{"formula": "Ba2ZrSnO6", "sg": "P4/mmm", "xc": "SevenNet-0 (machine-learned potential)", "volume [Å³/atom]": 15}